Simulation summary

formula & symmetry & system & method & result \\
\hline
Nb4As3P & C2, monoclinic & tungsten on the niobium site (site 1 of 3), 1 in every 16 substituted & optB88-vdW & calculated E_LUMO − E_HOMO 0.000 eV \\
In5P3Sb2 & Cm, monoclinic & tellurium on the phosphorus site (site 1 of 2), 1 in every 9 substituted & r2SCAN meta-GGA & calculated E_LUMO − E_HOMO 0.000 eV \\
In3P2As & Cm, monoclinic & ruthenium on the indium site (site 4 of 6), dopant: Ru, 5.56% & DFT (PBEsol) & calculated E_LUMO − E_HOMO 0.000 eV \\
Na2Cu2TeO6 & C2/m & neutral Te-on-Cu antisite, 33-atom cell & PBE0+D3(BJ)-ATM & calculated E_LUMO − E_HOMO 0.000 eV; total spin magnetic moment of the cell 1 μ_B; maximum local spin moment 0.738 μ_B \\
yttrium scandium nitride (YScN2) & C2/m, monoclinic & carbon on the nitrogen site (next to 2 Sc and 4 Y), dopant: C, 6.25% & DFT (PBE) & calculated E_LUMO − E_HOMO 0.000 eV \\
SnGe2SeTe2 & Cm, monoclinic & phosphorus on the tellurium site (site 1 of 2), 1 in every 8 substituted & revPBE & calculated E_LUMO − E_HOMO 0.000 eV \\
GeSi2 & P-3m1, trigonal & arsenic on the silicon site (next to 1 Ge and 3 Si), biaxially strained by -1.2% in the (0001) plane ({111} in cubic notation), substituted fraction 1/36 & GFN1-xTB (tight binding) & calculated E_LUMO − E_HOMO 0.000 eV \\
Sn2Si3Ge5 & Imm2, orthorhombic & phosphorus on the germanium site (next to 4 Si), dopant: P, 20% & DFT (PBEsol) & calculated E_LUMO − E_HOMO 0.000 eV \\
cadmium mercury telluride (Cd3Hg2Te5) & R3m, rhombohedral & - & DFT (PBE) & calculated E_LUMO − E_HOMO 0.000 eV \\
SnGe2Sb6S3Te9 & Cm, monoclinic & neutral native tin interstitial, supercell size: 42 atoms & r²SCAN+rVV10 & calculated E_LUMO − E_HOMO 0.000 eV \\
CuPt-ordered InGaAs2 & - & +0.8% biaxial strain in the (0001) plane ({111} of the parent cubic lattice) & revTPSS & calculated E_LUMO − E_HOMO 0.000 eV \\
Si5Ge3 & P-43m, cubic & antimony on the silicon site (next to 3 Ge and 1 Si), dopant: Sb, 20% & DFT (PBEsol) & calculated E_LUMO − E_HOMO 0.000 eV \\